{"compound": "cubic Ti₃Sn", "space_group": "Pm-3m", "system": "-1.2% biaxial strain in the (110) plane", "method": "DFT (LDA)", "V/N [Å³/atom]": 16.6}